With r2SCAN+rVV10, we obtain for the etch step (*Si)2(*SiCl)Si• + SF4(g) → (*Si)2(*SiCl)SiF + SF3(g) (the dangling bond taking F from SF4) on dimer-reconstructed Si(100)-(2×1) surface with each dimer atom capped by one Cl (1.18 nm² surface cell) (remark: not checked against measurements) a ΔE_ads before reaction (negative if bound) of -0.43 eV, a reaction energy from the separated reactants to the separated products of -1.64 eV, an energy of the adsorbed products relative to the separated reactants, before desorption of -1.88 eV and a product desorption energy of 0.24 eV. Calculations on the etch step (*O)2SiF(OH) + HCl(g) → (*O)2SiClF + H2O(g) (HCl replacing OH) on α-quartz SiO2(0001) with 9.7 geminal silanols per nm² (1.44 nm² cell) with HSE06-D3(BJ)//r2SCAN+rVV10 with a ωB97M-V cluster correction (remark: not checked against measurements) yield a ΔE_ads prior to reaction (< 0 when bound) of -0.25 eV, a reaction energy from separated reactants to separated products of 0.63 eV, a reaction energy ΔE_r (free reactants to adsorbed products, desorption excluded) of 0.16 eV and a desorption energy of the gas-phase product of 0.47 eV. Calculations on the reaction SiH3Cl(g) → SiH3* + Cl* (dissociative adsorption) at the two atoms of one dimer (bare Ge and bare Ge) on otherwise H-covered Si(001)-2×1 (2.36 nm² cell) with RPBE//r2SCAN+rVV10 (remark: not checked against measurements) yield an adsorption energy of the reactant before it reacts (negative values mean binding) of 0.05 eV and an overall reaction energy, from the separated reactants to the product of -0.98 eV. Calculations on the reaction N-H* + Hf(NMe2)4 → N-Hf(NMe2)3* + HNMe2 (first ligand exchange) on amorphous Si3N4 with 4.3 NH2 and 4.3 NH per nm² (1.16 nm² surface cell) with HSE06-D3(BJ)//r2SCAN+rVV10 (remark: not checked against measurements; a more strongly bound state lies off this path; one patch of a glass that a learned potential made) yield an adsorption energy of the reactant before it reacts (negative values mean binding) of -1.25 eV.